Calculated properties

hydroxylated (101) face of α-cristobalite SiO2 with 4.9 OH nm⁻² present as single silanols, band of the antisymmetric N-C stretch of CH3 bonded to N (mixed with the rock of CH3 bonded to N; 3 modes per cell) at the reacting site after the step Zr-O-H* + Hf(NMe2)4 → Zr-O-Hf(NMe2)3* + HNMe2 (earlier: ZrCl4 binds at O-H and loses Cl as HCl, then H2O replaces the grafted group's Cl with OH, releasing HCl (three times)), in-plane cell area of 1.6 nm²; r²SCAN+rVV10 (remark: the product may have lower forms); mean length of the stretching bonds: 1.453 Å; Cartesian force constant between the bond's two atoms (along the bond): 20.0 eV/Å²; share of the named motion in the band: 67 %
an N vacancy with added O near the interface of Si3N4 on Si(001), 2.1 Å into the amorphous Si3N4 from interface 1; HSE06 hybrid DFT (remark: one site in one model; includes a wider rearrangement of the stack; the defect moves or rebonds away from this site; this method missed its lab check); transition level above valence band of Si (+1/-1): 0.50 eV
amorphous oxide with a metal composition of In:Ga:Zn = 1:4:1, Ga atom (bonded to 5 O at 1.91 to 2.02 Å), defect-free quenched configuration #5; r2SCAN meta-GGA (remark: such values missed their lab check; a learned potential made the glass); quadrupole coupling C_Q of ⁷¹Ga: 15.8 MHz; field-gradient asymmetry η: 0.48
Ta(CH3)3Cl2* → Ta(CH3)2Cl2* + CH3* step on Si-terminated TaSi2(10-12) already holding 3.9 N(CH3)2* per nm², in-plane cell area 1.53 nm²; harmonic transition-state theory on RPBE//rev-vdW-DF2 (remark: the layer rearranges into a higher form than its reference, and a lower one may exist; getting through the layer probably has a higher barrier; may be too fast, as any rise to the separated fragments isn't counted); log10 of the reaction probability per collision from the gas (300 °C, if the layer doesn't block it): -54.7
otherwise adsorbate-free AlN(10-10), reaction NH3(g) + Cl* → NH2* + HCl(g) (exchange with a surface group; the molecule's H atom bonds to the surface group's Cl atom, and the rest of the molecule stays on the surface) at a surface Al atom, one N neighbour carrying H, 1.23 nm² slab cell; r²SCAN+rVV10; zero-point correction to the activation barrier (from the adsorbed state): -0.17 eV; zero-point correction to the transition-state energy (relative to the separated reactants): -0.04 eV; zero-point correction to the adsorption energy before reaction: 0.13 eV; zero-point correction to the reaction energy (from the separated reactants to the separated products): -0.11 eV
manganese at a Σ3 (110) twist grain boundary in body-centered cubic molybdenum, Mo-site substitution, solute areal density 2.37 nm⁻²; r²SCAN + Landauer transport (remark: this method missed its lab check on pure metals' clean boundaries; the functionals differ widely on the added resistance; what a magnetic solute adds depends strongly on the functional; the functionals differ on the solute's moment; may not be converged); specific resistance of one spin channel alone (spin up): 1.82 fΩ m²; specific resistance of one spin channel alone (spin down): 1.76 fΩ m²
gaseous cyclopentanone; G0W0@ωB97X-D3(BJ)//ωB97X-D3(BJ); binding energy of occupied level 7 (counted from the highest, with levels of like energy grouped): 14.3 eV; binding energy of occupied level 8 (counted from the highest, with levels of like energy grouped): 14.8 eV; binding energy of occupied level 9 (counted from the highest, with levels of like energy grouped): 15.1 eV; binding energy of occupied level 10 (counted from the highest, with levels of like energy grouped): 16.3 eV; binding energy of occupied level 11 (counted from the highest, with levels of like energy grouped): 16.9 eV; binding energy of occupied level 12 (counted from the highest, with levels of like energy grouped): 18.0 eV
amorphous In-Ga-Zn oxide (In:Ga:Zn = 4:1:1), O atom (bonded to 4 In at 2.17 to 2.34 Å), defect-free, quenched sample 6; HSE06 on r²SCAN geometries (remark: such values missed their lab check; a learned potential made the glass); quadrupole coupling C_Q of ¹⁷O: -2.95 MHz
baddeleyite (zirconium oxide), Ga incorporated on the Zr sublattice neighboring N incorporated on the O sublattice, charge +1, spin 1/2, on the O site with 3 Zr at a mean 2.09 Å, about C1 symmetry, nucleus: O with 1 N at 1.38 Å and 3 Zr at 2.18 to 2.38 Å, 1.38 Å from the atom with the most spin; r²SCAN on HSE06 geometries (remark: this charge is never the stable one; in a test radical the isotropic part was over 25% off the all-electron value); isotropic ¹⁷O hyperfine coupling a: -25.7 MHz; axial ¹⁷O hyperfine coupling b (A∥ = a + 2b): -26.4 MHz
Zr(N(CH3)2)3Cp adsorbed on Si-terminated ZrSi2(021) (axes c < a < b); detailed balance with unit sticking on rev-vdW-DF2 (remark: this method missed its lab check on binding energies); log10 of the desorption rate constant in s⁻¹ (200 °C): 7.1; log10 of the desorption rate constant in s⁻¹ (300 °C): 9.4; log10 of the desorption rate constant in s⁻¹ (400 °C): 11.0
clean m-HfO2(001), surface Hf atom (bonded to 6 O and H; 1.2 Å below the adsorbate-free surface's top heavy atom) beside reacted B2H6 (split into BH2 (on Hf and O) and BH4 (on Hf)), 0.95 nm⁻² coverage; HSE06 ΔSCF on r²SCAN+rVV10 geometries (remark: its lab check passed, but had no case like this; the surface is metastable, as it has a lower form; its calibration, in a metal, may not carry over; other products may be lower; less sure for a transition metal in a compound); core-level Hf 4f7/2 binding energy (from the vacuum level of the adsorbate-free surface, calibrated to one measured line): 22.34 eV
purple gold (space group No. 225), unsupported nanowire of diameter 0.57 nm with its axis along [110], made, 6 atoms per unit cell, composition Al4Au2, T = 300 K, transport along the wire axis; r2SCAN meta-GGA (remark: not checked against measurements; partly reconstructed from the ideal cut; magnetic here, unlike the bulk, perhaps spuriously; another spin state competes; gapped, so only thermal carriers conduct and the value is very unsure); ballistic conductance: 0.156 G₀; ballistic conductance per cross-sectional area: 0.0473 ×10¹⁵ S/m²; ratio to the bulk's ballistic conductance per area: 0.0665; ratio to the bulk's conductivity (at the same constant relaxation time): 0.0176